Calculated properties

## an isolated pair of neutral Br and Ru atoms, lowest electronic state found, relative to the separate atoms
scalar-relativistic ωB97M-V results
remark: not checked against measurements
E_int at R = 0.7 Å: 731.9 eV
E_int at R = 0.8 Å: 454.2 eV
E_int at R = 0.9 Å: 286.4 eV
E_int at R = 1 Å: 179.9 eV
E_int at R = 1.1 Å: 112.4 eV
E_int at R = 1.2 Å: 70.40 eV

## isolated neutral Cs–Os atom pair, lowest electronic state found, relative to the separated-atom limit
scalar-relativistic MP2 results
remark: not checked against measurements; lacks spin-orbit coupling, which matters here
E_int at R = 2 Å: 2.077 eV
E_int at R = 2.2 Å: 0.418 eV
E_int at R = 2.4 Å: -0.495 eV
E_int at R = 2.6 Å: -0.971 eV

## isolated neutral N–Ca atom pair, lowest electronic state found, relative to the separated-atom limit
scalar-relativistic MP2 results
remark: not checked against measurements
E_int at R = 1 Å: 23.53 eV
E_int at R = 1.1 Å: 14.04 eV
E_int at R = 1.2 Å: 8.502 eV
E_int at R = 1.3 Å: 5.069 eV
E_int at R = 1.4 Å: 2.772 eV
E_int at R = 1.5 Å: 1.180 eV

## isolated neutral O–Ir atom pair, lowest electronic state found, relative to the separated-atom limit
scalar-relativistic PBE0 results
remark: not checked against measurements
E_int at R = 0.5 Å: 914.2 eV
E_int at R = 0.6 Å: 494.8 eV
E_int at R = 0.7 Å: 270.4 eV

## isolated neutral V–Cs atom pair, lowest electronic state found, relative to the separated-atom limit
scalar-relativistic ωB97M-V results
remark: not checked against measurements
E_int at R = 0.3 Å: 7973.8 eV
E_int at R = 0.35 Å: 5395.7 eV
E_int at R = 0.4 Å: 3807.6 eV
E_int at R = 0.45 Å: 2762.2 eV
E_int at R = 0.5 Å: 2012.7 eV
E_int at R = 0.6 Å: 1097.6 eV

## isolated neutral Ge–Hf atom pair, lowest electronic state found, relative to the separated-atom limit
scalar-relativistic CCSD(T) results
remark: not checked against measurements; lacks spin-orbit coupling, which matters here
E_int at R = 1.8 Å: 2.957 eV
E_int at R = 2.2 Å: -2.383 eV

## isolated neutral Ca–Hf atom pair, lowest electronic state found, relative to the separated-atom limit
scalar-relativistic ωB97M-V results
remark: not checked against measurements; lacks spin-orbit coupling, which matters here
E_int at R = 1.6 Å: 13.39 eV
E_int at R = 1.8 Å: 6.411 eV
E_int at R = 2 Å: 3.238 eV
E_int at R = 2.2 Å: 1.982 eV
E_int at R = 2.4 Å: 1.070 eV
E_int at R = 2.6 Å: 0.506 eV

## isolated neutral Ge–Zr atom pair, lowest electronic state found, relative to the separated-atom limit
scalar-relativistic MP2 results
remark: not checked against measurements
E_int at R = 0.4 Å: 3823.8 eV
E_int at R = 0.45 Å: 2732.1 eV
E_int at R = 0.5 Å: 2020.2 eV
E_int at R = 0.6 Å: 1092.9 eV
E_int at R = 0.7 Å: 609.1 eV
E_int at R = 0.8 Å: 364.2 eV

## isolated neutral Mg–Ag atom pair, lowest electronic state found, relative to the separated-atom limit
scalar-relativistic PBE0 results
remark: not checked against measurements
E_int at R = 1.1 Å: 62.61 eV
E_int at R = 1.2 Å: 39.84 eV
E_int at R = 1.3 Å: 25.62 eV
E_int at R = 1.4 Å: 16.62 eV
E_int at R = 1.5 Å: 10.81 eV
E_int at R = 1.6 Å: 6.987 eV

## isolated neutral B–Nb atom pair, lowest electronic state found, relative to the separated-atom limit
scalar-relativistic Hartree-Fock results
remark: not checked against measurements
E_int at R = 1.5 Å: 2.989 eV
E_int at R = 1.6 Å: 1.730 eV

## an isolated pair of neutral H and Ru atoms, lowest electronic state found, relative to the separate atoms
scalar-relativistic r²SCAN results
remark: not checked against measurements
E_int at R = 0.25 Å: 581.5 eV
E_int at R = 0.3 Å: 401.6 eV
E_int at R = 0.35 Å: 285.2 eV
E_int at R = 0.4 Å: 205.0 eV
E_int at R = 0.45 Å: 148.4 eV
E_int at R = 0.5 Å: 108.3 eV

## isolated neutral Ar–Sn atom pair, lowest electronic state found, relative to the separated-atom limit
scalar-relativistic LDA results
remark: not checked against measurements
E_int at R = 0.6 Å: 951.1 eV
E_int at R = 0.7 Å: 562.6 eV
E_int at R = 0.8 Å: 343.9 eV
E_int at R = 0.9 Å: 220.8 eV
E_int at R = 1 Å: 147.4 eV
E_int at R = 1.1 Å: 100.7 eV